First-principles data

Q: What does r2SCAN give for a Ga atom (with a share of the trapped electrons; neighbours O at 1.90, 1.91 and 1.97 Å; nearest metal In at 2.93 Å; 3.04 Å from the defect) at interstitial H (charge -1; as a hydroxyl; nearest metals Ga at 2.4 Å, In at 2.7 Å, Ga at 3.0 Å, Ga at 3.3 Å and Ga at 3.4 Å) in a-InGaZnO (In:Ga:Zn = 1:4:1) (remark: a learned potential made the glass; metals trap two of the electrons, and in HSE06 such forms are almost never as stable as charge +1; includes a lasting rearrangement of the glass)?
A: The Δn_s in the atomic sphere relative to the same atom without the defect is 0.06.

Q: What does r2SCAN on HSE06 geometries give for an Ag_{Zn}-Li_{i} pair in zincite (ZnO) (charge +1, spin 1/2, about Cs symmetry, nucleus: O with 3 Zn at 1.96 to 2.03 Å and 1 Ag at 2.04 Å, 2.04 Å from the atom with the most spin) (remark: in a test radical the isotropic part was over 25% off the all-electron value)?
A: The Fermi contact hyperfine coupling a_iso of ¹⁷O is -24.4 MHz and the axial component of the ¹⁷O hyperfine tensor, (A∥ − A_iso)/2 is -24.7 MHz.

Task: estimate the r2SCAN+rVV10 on rev-vdW-DF2 geometries result for an ordered monolayer of the thiol C12H23F3S (R-SH → RS* + ½ H2, R = 12,12,12-trifluorododecyl) on bare (111)-oriented iridium surface (3.93 molecules per nm², 1 per cell) (remark: this kind of calculation missed its lab check; such changes were mostly too negative).
Answer: work function change upon coating -0.82 eV

Q: What does binary-encounter-Bethe (BEB) theory on G0W0 levels//ωB97X-D3(BJ) give for gaseous BiMe2 (name: dimethylbismuth) (remark: this method missed its lab check)?
A: The total electron-impact ionization cross section at the peak is 12.2 Å².

Q: What does r2SCAN ΔSCF on HSE06+D3(BJ) geometries give for a Mo atom (bonded to 5 S at 2.36 to 2.38 Å; 2.4 Å from the defect's centre; 3.0 Å into the monolayer MoS2 from the other interface) at an S vacancy (charge 0; 1.6 Å into the monolayer MoS2 from the interface) in a stack of amorphous Al2O3/monolayer MoS2 stack (remark: atoms' shifts narrowly missed their lab check; one small model of the interface)?
A: The ΔE_B(Mo 3d) relative to the mean defect-free monolayer MoS2 line is -0.12 eV.

Q: What does RPBE at r2SCAN's lattice give for a Va_{Ti}-H_{i} pair in rutile TiO2 [P42/mnm] (charge -3, Cs symmetry, local vibrational mode: the highest of 2, mainly a stretch of O-H) (remark: the perfect host has unstable modes in r2SCAN)?
A: The harmonic vibrational frequency is 3539 1/cm.

Q: What does ωB97M-V//ωB97X-D3(BJ) give for the reactant complex of the gas-phase reaction MoCp2 + SiF(OH)(OSiH3)2 → MoH(OSiF(OSiH3)2)Cp2 (triplet; second reactant: a molecular model of a silanol beside a fluoride; surface modeled: silica) (remark: not checked against measurements)?
A: The H − H(separated reactants) at 298 K is -38.7 kJ mol⁻¹.

Q: What does binary-encounter-Bethe (BEB) theory on G0W0 levels//ωB97X-D3(BJ) give for gaseous InH2(NHMe) (name: dihydrido(methylamido)indium) (remark: this method missed its lab check)?
A: The total electron-impact ionization cross section at the peak is 11.2 Å².

Q: What does HISS give for the V_Ga-H complex near the interface of Al2O3 on GaN(0001) (3.4 Å into the GaN from interface 1, the Ga face, (0001), of GaN against Al2O3) (remark: one site in one model; the defect moves or rebonds away from this site; includes a wider rearrangement of the stack; not checked against measurements)?
A: The binding energy of H relative to a free H atom (positive if bound), charge state +4 before and after binding is 4.70 eV, the binding energy of H relative to a free H atom (positive if bound), charge state +3 before and after binding is 4.55 eV, the binding energy of H relative to a free H atom (positive if bound), charge state +2 before and after binding is 4.00 eV, the binding energy of H relative to a free H atom (positive if bound), charge state +1 before and after binding is 5.03 eV and the binding energy with respect to free atomic hydrogen for a mid-gap Fermi level in GaN (positive means favourable) is 4.42 eV.

Task: estimate the DD-PBE0 on HSE06 geometries result for a Sc_{Hf}-Sc_{Hf} pair in baddeleyite-type HfO2 (charge -1, spin 1/2, about C1 symmetry, nucleus: Hf with 7 O at 2.04 to 2.23 Å, 2.21 Å from the atom with the most spin) (remark: this charge is never the stable one).
Answer: net spin within the atom's Voronoi cell -0.012 electrons

Q: What does ωB97X-D3(BJ) give for the prereaction complex for gas-phase formation of MoO(OH)4 and HCl from MoO(OH)3Cl and H2O by protonolysis (singlet)?
A: The interatomic distance R(Mo-Cl) for the bond cleaved during the reaction is 2.43 angstrom, the MBO(Mo–Cl) for the bond broken during the reaction is 0.86, the interatomic distance R(H-O) for the bond cleaved during the reaction is 0.97 angstrom, the MBO(H–O) for the bond broken during the reaction is 0.96, the Mo–O separation for the bond created by the reaction is 2.52 angstrom and the Mayer bond order (MBO) of the Mo–O bond created during the reaction is 0.26.

Q: What does HSE06 give for interstitial O near the a-HfO2/a-SiO2 interface (4.0 Å into the amorphous SiO2 from interface 1, bonded to 2 O at charge +2, bonded to 3 Hf at charge -2) (remark: one site in one model; the defect moves or rebonds away from this site)?
A: The net magnetic moment (spin only) in charge state 0 is 0.00 Bohr magnetons, the closest-neighbor bond length of the O atom, to Si, charge state 0 is 1.603 angstrom and the atomic charge of O in the intrinsic atomic orbital basis, charge state 0 is -0.91 e.

Q: What does RPBE give for the ~[0.65 -0.62 0.57] fault (initially a 1/2[1 -1 1](2 3 1) APB) in OsAl (CsCl structure) (remark: not checked against measurements; it slid to another displacement vector as it relaxed)?
A: The excess energy per unit area of the APB is 0.428 J m-2.

Task: estimate the transition-state theory with Eckart tunneling on CCSD(T)//ωB97X-D3(BJ) result for the gas-phase protolysis SiF(CH3)2(N(CH3)2) + HF → SiF2(CH3)(N(CH3)2) + CH4 (remark: the same calculation in ωB97M-V missed its lab check on rates).
Answer: log10 rate constant (cm3 molecule-1 s-1, 100 °C, high-P limit) -32.4, log10 rate constant (cm3 molecule-1 s-1, 200 °C, high-P limit) -28.5, log10 rate constant (cm3 molecule-1 s-1, 300 °C, high-P limit) -25.8 and log10 rate constant (cm3 molecule-1 s-1, 400 °C, high-P limit) -24.0

Q: What does r2SCAN give for an In atom (bonded to 5 O; 3.23 Å from the defect) at an O vacancy (charge 0; the missing O was bonded to 3 In and 1 Ga; nearest metals Ga at 1.6 Å, In at 2.1 Å, In at 2.3 Å, In at 2.6 Å and In at 3.2 Å) in amorphous indium gallium oxide with an atomic In:Ga ratio of 1:1 (remark: not checked against measurements; a learned potential made the glass; with the core hole its sign may differ)?
A: The initial-state In 1s binding energy relative to the average for indium in the defect-free film is 0.40 eV and the defect-induced initial-state shift in the In 1s binding energy of the same atom is 0.04 eV.

Task: estimate the r2SCAN + harmonic transition-state theory result for a Si dangling bond (backed by three Si, a centre of the Pb family) near the interface of interface between SiO2 and Si(001) in model 2 (1.1 Å into the Si from interface 1, total charge +1, reaction: Si-H → bare Si + H in a nearby bond) (remark: one path at one site in one model; only H's modes are counted; no tunnelling; the same calculation in HSE06 missed its lab check).
Answer: H/D KIE for the reverse step at 125 °C 1.7 and H/D KIE for the reverse step at 400 °C 1.6